First-principles data

- MgAl11N8As4 (Cm), close pair: OFR2 DOS within ~0.4 eV of E<sub>F</sub> 0.091 states/eV per atom
- In2AlN3 (P-3m1), (10-10) surface, 5.4 Å film: PBEsol surface formation energy 2.1 J m-2
- triclinic Ca<sub>3</sub>Zr<sub>3</sub>Te<sub>3</sub>S<sub>2</sub>O<sub>16</sub> (No. 1), large pair separation: HSE06 cell length a 7.669 angstrom, lattice constant b 7.182 angstrom, length of lattice vector c 8.079 angstrom, shortest S···S pair distance d<sub>min</sub> 3.579 angstrom
- D019 WIr<sub>3</sub>, point defect Ru<sub>Ir</sub>, 1/18 substitution: r²SCAN energy of substitution -0.1 eV
- Sc3ZnAl3Ge2 (P31m), Si substituting for Ge, 1 in 6: LDA DOS within ~0.4 eV of E<sub>F</sub> 0.484 states/eV per atom
- tetragonal YNb<sub>2</sub>Fe<sub>2</sub> intermetallic (No. 139), point defect V<sub>Fe</sub><sup>×</sup>, 25 atoms/cell: PBEsol DOS within ~0.4 eV of E<sub>F</sub> 0.969 states/eV per atom, electron spin polarization in an energy window around E<sub>F</sub> -1.02 %, net μ<sub>spin</sub> per cell 1.799 μ_B, largest atomic spin magnetic moment 2.636 μ_B
- Pt2PdGe4 (R-3m), (11-20) surface, 6.0 Å film: HSE06 DOS within ~0.2 eV of E<sub>F</sub> 0.360 states/eV per atom
- MgLuScB6 (P-6m2): AM05 (remark: doubtful: it includes the strain energy of another functional's geometry) mixing enthalpy with respect to P6/mmm MgSc<sub>2</sub>B<sub>6</sub> and P6/mmm MgLu<sub>2</sub>B<sub>6</sub> 3.602 meV/atom
- orthorhombic BaO<sub>8</sub>Cl<sub>2</sub> (No. 70), point defect O<sub>i</sub><sup>×</sup>, 44 atoms/cell: HSE06 theoretical largest eigenvalue gap in the neighborhood of the Fermi level 6.503 eV, theoretical HOMO-LUMO energy gap ΔE<sub>HL</sub> 6.503 eV
- rhombohedral yttrium scandium selenide (YScSe<sub>2</sub>) (No. 160), (11-20)-oriented surface, t<sub>film</sub> = 9.6 Å: LDA vacuum work function 3.5 eV
- monoclinic copper(III) fluoride (No. 12), two-dimensional structure, 2-layer stack: r2SCAN+D4 largest atomic spin magnetic moment 1.204 μ_B
- orthorhombic ordered CdS<sub>0.4</sub>Te<sub>0.6</sub> (No. 44): Stillinger-Weber (force field) lowest optical phonon frequency at Γ (imaginary shown as negative) 51.33 cm-1
- cubic ordered W<sub>0.25</sub>Mo<sub>0.75</sub> (No. 225), (110)-oriented surface, t<sub>film</sub> = 4.4 Å: r²SCAN theoretical VBM–CBM gap 0.0 eV
- Li2TaNbO6 (Pmm2), S substituting for O (next to 1 Nb), 1 in 18: GW (G0W0 from r2SCAN) theoretical largest eigenvalue gap in the neighborhood of the Fermi level 2.879 eV, theoretical HOMO-LUMO energy gap ΔE<sub>HL</sub> 2.879 eV
- HfTiSi (P4/nmm), (100) surface, 11.2 Å film: PBEsol theoretical VBM–CBM gap 0.0 eV
- monoclinic strontium tin sulfide (Sr<sub>2</sub>SnS<sub>3</sub>) (No. 15): HSE06 absorption edge at α = 10 μm⁻¹ 2.720 eV, power reflection coefficient at 589 nm 23.95 %, real refractive index (589 nm) 2.917, extinction coefficient k at 589 nm 0.000, real refractive index (193 nm) 1.534, extinction coefficient k at 193 nm 1.546
- monoclinic calcium yttrium copper telluride (CaYCuTe<sub>3</sub>) (No. 11), (010)-oriented surface, t<sub>film</sub> = 8.4 Å: PBEsol electron affinity χ 3.6 eV
- tetragonal zirconium nickel silicide (ZrNi<sub>2</sub>Si<sub>2</sub>) (No. 139), point defect As<sub>Ni</sub>, 1/10 substitution: HSE06 DOS within ~0.4 eV of E<sub>F</sub> 0.283 states/eV per atom
- Zr2TaFe (P4mm), (110) surface, 4.4 Å film: PBEsol+DMFT maximum long-time d-shell magnetic moment in the paramagnetic phase 0.407 μ_B, highest instantaneous on-site magnetic moment of the d electrons 1.849 μ_B, quasi-particle mass in units of the bare band mass 1.168
- YPdNiIn intermetallic, film with its surfaces parallel to the (110) planes, thickness ≈ 9 Å, Pb substituted for the outermost In: TASK vacuum work function 2.8 eV
- β-PtO2 (Pnnm): PBEsol atomic volume 11 A^3/atom
- orthorhombic molybdenum nickel silicide (MoNi<sub>2</sub>Si<sub>3</sub>) (No. 26), point defect Fe<sub>Mo</sub>, 1/4 substitution: r2SCAN+rVV10 DOS within ~0.4 eV of E<sub>F</sub> 0.269 states/eV per atom, electron spin polarization in an energy window around E<sub>F</sub> 9.54 %, net μ<sub>spin</sub> per cell 1.944 μ_B, largest atomic spin magnetic moment 1.907 μ_B
- hexagonal platinum silicide (Pt<sub>2</sub>Si<sub>3</sub>) (No. 194), point defect Ti<sub>Si</sub> (4-fold site), 1/18 substitution: PBEsol DOS within ~0.4 eV of E<sub>F</sub> 0.302 states/eV per atom
- hexagonal MnPd<sub>3</sub> intermetallic (No. 194), point defect Pd<sub>Mn</sub><sup>×</sup>, 24-site supercell, μ_Pd at the Pd-rich limit: PET-OMat-S (machine-learned potential) energy of formation 0.0 eV
- cubic Pd<sub>7</sub>In intermetallic (No. 225): MS-B86bl DOS within ~0.4 eV of E<sub>F</sub> 1.169 states/eV per atom
- YRhPdZn (F-43m), (110) surface, 9.1 Å film: LDA (remark: doubtful: it includes the strain energy of another functional's geometry) surface formation energy 1.6 J m-2
- tetragonal rubidium mercury tin iodide (Rb<sub>2</sub>Hg<sub>2</sub>SnI<sub>4</sub>) (No. 139), (101)-oriented surface, t<sub>film</sub> = 18.8 Å: rMS-RPBEl ionization energy 4.4 eV
- orthorhombic In<sub>6</sub>AsSb<sub>5</sub> (No. 38): MACE-MPA-0 (machine-learned potential) (remark: doubtful: it relaxed to a cell whose proportions differ from the given one's by over 8%; without LO-TO splitting) ω<sub>max</sub>(Γ) 151 cm-1
- hexagonal ruthenium monoboride (No. 194), (10-10)-oriented surface, t<sub>film</sub> = 9.8 Å: vdW-DF-C09 (remark: doubtful: it includes the strain energy of another functional's geometry) surface formation energy 2.7 J m-2
- orthorhombic ZrTi<sub>2</sub>SiO<sub>8</sub> (No. 65): SevenNet-l3i5 (machine-learned potential) atomic volume 11 A^3/atom
- orthorhombic Ba<sub>3</sub>Sr<sub>5</sub>Ca<sub>2</sub>Zn<sub>2</sub> intermetallic (No. 44): r²SCAN average bond length from Sr to its 5 closest atoms 3.870 angstrom
- orthorhombic scandium iridium chromium oxide (Sc<sub>2</sub>IrCrO<sub>8</sub>) (No. 65), point defect Ir<sub>Sc</sub><sup>×</sup>, 24-atom simulation cell, with respect to the elemental phases: LDA (remark: doubtful: it includes the strain energy of another functional's geometry) energy of formation 6.3 eV